First-principles data

Formula, Symmetry, Case, Theory, Remark, Result
InGaZnO4, P2/m, "Mg on Zn's site next to interstitial F, Ga and Zn ordered in rows, charge 0, spin 1/2, about C1 symmetry, nucleus: In with 6 O at 2.16 to 2.23 Å, 5.09 Å from the atom with the most spin", PBEsol on HSE06 geometries, "a lower, rearranged state exists; the isotropic part lacks core polarization", "A_iso(¹¹⁵In) -7.01 MHz; axial component of the ¹¹⁵In hyperfine tensor, (A∥ − a_iso)/2 -0.17 MHz"
t-hafnium dioxide, -, niobium on the hafnium site, DD-RSH-CAM, this method missed its lab check on levels, "ZPL energy for hole capture by the 0 charge state 4.60 eV; relaxation energy E_rel (hole capture, initial charge 0) 1.23 eV; ⟨ħω⟩ (h⁺ capture, initial q = 0) 70 meV; lower bound on the HR factor for hole capture at charge 0 17.6; crossing-point barrier for nonradiative multiphonon hole capture by the center in charge state 0 2.31 eV; vertical emission energy for radiative hole capture by the 0 state 3.37 eV"
methylated a-SiO2 (SiOCH model) with 2.8 Si-CH3 and 1.4 OH per nm², -, "reaction O-H* + SiH3Cl → O-SiH3* + HCl, 1.45 nm² cell, gas at 10 Pa", transition-state theory on HSE06-D3(BJ)//r2SCAN+rVV10, r2SCAN+rVV10 missed its lab check on sticking probabilities; one patch of a glass that a learned potential made; the slab may have a lower form, "Arrhenius activation energy Ea with the adsorbed state as initial state, T = 250 °C 1.07 eV; log k (base 10, k in s⁻¹) for the surface reaction from the adsorbed state at 250 °C 1.1; log10 of the backward rate constant (s⁻¹) at 250 °C 1.0; log10 of the reactive uptake coefficient at 250 °C -9.9"
bare ruthenium(0001), -, "pentakis(dimethylamido)tantalum adsorbed on a full inhibitor layer of acetic acid (bound by AcOH → C2H3O2* + ½ H2; 7.6 per nm²), 1.57 nm² cell", r2SCAN+rVV10, -, shortest H···H distance between the molecule and an inhibitor 2.30 Å; precursor Ta height above the top non-hydrogen atom of the undisturbed layer 4.6 Å; Bader net charge of the adsorbate 0.01 e